At the PBEsol level, ordered PdIn0.5Al0.5(110) in P4/mmm (slab thickness = 13.0 Å) (remark: doubtful) shows an electronic DOS in a window of about ±0.2 eV centered on the Fermi energy of 0.360 states/eV per atom.
According to r2SCAN, CaMg3(10-11) in P6_3/mmc (slab thickness = 3.9 Å) has a γ_surf of 0.71 J/m².
According to r2SCAN, Cu2HgGeS2Te2(110) in Fmm2 (slab thickness = 11.6 Å) has an ionisation energy of 5.29 eV.
According to BEEF-vdW, ordered InAs0.25Sb0.75(010) in C2/m (slab thickness = 10.4 Å) has a calculated VBM–CBM gap of 0.00 eV.
At the r2SCAN level, RbMo3Se3(10-10) in P6_3/m (slab thickness = 8.0 Å) shows a mean nearest-neighbour (NN) spacing of 2.739 angstrom, a geometric slab thickness excluding atomic radii of 5.634 angstrom and a min. internuclear distance of 2.621 angstrom.
At the PET-OMat-S (machine-learned potential) level, a neutral missing Te atom (Va(Te)) (site 4 of 4) in Mo2VReTe8 in Imm2 (supercell size: 24 atoms, reference: pure elements) (remark: doubtful: it includes the strain energy of another functional's geometry) shows an E_form of 1.45 eV.
At the PBEsol level, Sn at the In position (Sn(In)) (site 1 of 7) in Ti5In11 in P4mm (sublattice concentration 1/22) shows an electronic DOS in a window of about ±0.4 eV centered on the Fermi energy of 0.591 states/eV per atom.
According to SevenNet-l3i5 (machine-learned potential), a neutral S vacancy (site 1 of 2) in Zr6B2CS3 in P-1 (36-atom cell, from the pure elements) has an E_form of 3.39 eV.
According to HSE06, neutral antisite Rh on the Si sublattice (Rh(Si)) (3-fold site) in LaRhSi2 in P2_1/m (supercell size: 32 atoms, reference: pure elements) (remark: doubtful: it includes the strain energy of another functional's geometry) has an E_form of -0.29 eV.
According to MACE-MPA-0 (machine-learned potential), Ti2Fe3Pt4 in C2/m has a lowest optical-branch frequency at the BZ center (negative for an imaginary mode) of 71.34 cm-1.
According to LDA, Ge at the P position (Ge(P)) in Zn3PBrI2 in Pm (sublattice concentration 1/4) (remark: doubtful) has a substitution energy of 2.11 eV.
At the PBEsol level, Ga2Al3BSb4As2 in Cm shows an atomic volume of 24.8 Å³/atom.
At the r2SCAN level, Al at the Cu position (Al(Cu)) in RaCuB2O5 in C2 (12.5% Al substitution) shows a net magnetic moment of the simulation cell (spin only) of 6 μ_B and a maximum spin magnetic moment on a single atom of 0.645 μ_B.
At the HSE06+D3 level, a sheet of Zr2Sn3S7Se3 in Cm (2 layers) shows a calculated min. direct gap of 1.875 eV.
According to r2SCAN, SrAgIn2(11-20) in R-3m (slab thickness = 9.3 Å) has a γ_surf of 0.70 J/m².
According to PET-OMat-S (machine-learned potential), neutral antisite Sn on the Au sublattice (Sn(Au)) in AuSn4Sb3 in Pmn2_1 (supercell size: 32 atoms, reference: pure elements) has an E_form of 0.88 eV.